1. 2D heterostructure WSe₂/InSe: r2SCAN+rVV10 with HSE06 band edges (remark: this method failed a lab check: barrier for holes) VBO (bottom layer relative to the top layer) -1.19 eV
2. Fdd2 Sr₃As₄(110)/Cmcm SnSe(010) heterojunction: r2SCAN+rVV10 with HSE06 band edges VBO (film relative to the substrate) -0.419 eV, CBO (film relative to the substrate) 0.222 eV
3. BN on CdI2: r2SCAN+rVV10 with HSE06 band edges (remark: this method failed a lab check: barrier for holes) VBO (bottom layer relative to the top layer) 0.0434 eV
4. O5 Pd1 Se2 [C2/c, No. 15]: HSE06 computed band gap 2.86 eV
5. P4̄3m Cu₃NbSe₄(110)/F4̄3m BAs(110) heterojunction: r2SCAN+rVV10 with HSE06 band edges VBO (film relative to the substrate) -0.640 eV, CBO (film relative to the substrate) -0.246 eV
6. In5 Zn2 Zr4 [P2/m, No. 10]: r2SCAN volume 20.9 Å³/atom
7. R3̄m CuGaO₂(011̄2)/Fd3̄m Si(100) heterojunction: r2SCAN+rVV10 with HSE06 band edges VBO (film relative to the substrate) -1.10 eV, CBO (film relative to the substrate) 0.224 eV
8. ML WSSe (S side down)/Al(111): r2SCAN+rVV10 with HSE06 band edges (remark: this method failed a lab check: a barrier's change between two contacts, against spectra) φ_Bn 0.422 eV, φ_Bp 1.51 eV
9. P6₃/mmc AuSn(101̄1) grown on P3₁21 BeF₂(101̄1): r2SCAN+rVV10 shortest interfacial contact distance 2.24 Å, interfacial dipole -1.08 eV
10. Fd3̄m LaRh₂(110) grown on Cmcm InBr(110): r2SCAN+rVV10 (remark: this method failed a lab check: work of separation) separation work 1.93 J/m^2
11. R3̄m Bi₂Te₃(0001)/R3̄m MgAl₂Se₄(0001) heterojunction: r2SCAN+rVV10 with HSE06 band edges VBO (film relative to the substrate) 0.00499 eV, CBO (film relative to the substrate) -1.69 eV
12. Fm3̄m Ag(100) grown on Fm3̄m RbH(100), lattice match 2: r2SCAN+rVV10 shortest interfacial contact distance 1.88 Å, interfacial dipole 3.43 eV
13. 2D heterostructure MgI₂/PbFI: r2SCAN+rVV10 with HSE06 band edges CBO (top layer relative to the bottom layer) 1.62 eV
14. Fm3̄m Ag(100) grown on Ia3̄ Gd₂O₃(110): r2SCAN+rVV10 shortest interfacial contact distance 2.38 Å, interfacial dipole 1.60 eV
15. R-3c Ti2O3(0001) on F-43m CdSe(110), fit 2: r2SCAN+rVV10 with HSE06 band edges (remark: this method failed a lab check: a barrier's change between two metals on one substrate) φ_Bn -0.196 eV, φ_Bp 1.59 eV
16. P3̄m1 HfS₂(0001)/C2/m AlNbO₄(110) heterojunction, lattice match 2: r2SCAN+rVV10 with HSE06 band edges VBO (film relative to the substrate) 1.27 eV, CBO (film relative to the substrate) -2.00 eV
17. interface of GaAs with Ge on Ge(110): HSE06+SOC (remark: this method failed a lab check: barrier for electrons) CBO (second layer relative to the first layer) -0.00792 eV; vs experiment: the interface of Ge with GaAs: conduction band offset = 0.27 eV (in size)
18. C2/m MgV2O6(001) on P42/mnm SnO2(110), fit 2: r2SCAN+rVV10 separation work 0.772 J/m^2, shortest interfacial contact distance 1.94 Å, interfacial dipole -0.721 eV
19. interface of Ga₀.₈₁₂₅In₀.₁₈₇₅N with In₀.₂₅Al₀.₆₈₇₅Ga₀.₀₆₂₅N on GaN(0001): HSE06+SOC computed E_g(second layer) 3.50 eV
20. Cmcm Hf₃AlN(021) grown on P4̄2₁m BaS₃(100), lattice match 2: r2SCAN+rVV10 shortest interfacial contact distance 2.22 Å, interfacial dipole -0.744 eV
21. I-42d AgAlTe2(101) on Pnma GeSe(001): r2SCAN+rVV10 with HSE06 band edges VBO (film relative to the substrate) -0.368 eV, CBO (film relative to the substrate) 0.262 eV
22. Fm-3m Al(100) on I4/m Nb4N5(100), fit 2: r2SCAN+rVV10 separation work 1.94 J/m^2, shortest interfacial contact distance 1.85 Å, work function difference (film minus the substrate) -0.121 eV
23. Pmmn CuTe(001) on F-43m BeSe(110): r2SCAN+rVV10 with HSE06 band edges (remark: this method failed a lab check: a barrier's change between two metals on one substrate) φ_Bn 1.60 eV, φ_Bp 1.73 eV
24. Pm3̄m Ni₃Si(100) grown on Pm3̄m KZnF₃(100), lattice match 2: r2SCAN+rVV10 (remark: this method failed a lab check: work of separation) separation work 1.32 J/m^2